Calculated properties

| Crystal | Symmetry | Theory | Remark | ΔH_f [eV per atom] |
|---|---|---|---|---|
| Si3Sb4 | P63/m | LAK | doubtful: it includes the strain energy of another functional's geometry | 0.50 |
| PtGeSeTe | P4/mmm, No. 123 | DFT-r2SCAN | - | -0.10 |
| Tl₃Br₂I | P-6m2, No. 187 | MS2 | doubtful: it includes the strain energy of another functional's geometry | -0.74 |
| ZnTi₃ | Pm-3m, No. 221 | TPSS | - | -0.12 |
| Ba2LaNbO6 | C2/m | SevenNet-0 (machine-learned potential) | - | -3.02 |
| WVSb₂ | P-3m1, No. 164 | DFT-PBE | - | 0.33 |
| ordered Cd₀.₂₅Zn₀.₇₅S₀.₈₇₅Se₀.₁₂₅ | Cm, No. 8 | DFT-PBEsol | - | -0.72 |
| ordered Zr₀.₂₅Ti₀.₇₅Si | Pm, No. 6 | DFT-PBE | - | -0.79 |
| ordered Hf₀.₂₅Ti₀.₇₅Si | Pm, No. 6 | vdW-DF-cx | - | -0.82 |
| PbSnGe₂ | P-4m2, No. 115 | DFT-PBEsol | - | 0.16 |
| titanium orthosilicate (TiSiO₄) | F-43m, No. 216 | DFT-PBE | - | -2.84 |
| NbWO₄ | P-42₁m, No. 113 | DFT-r2SCAN | - | -2.41 |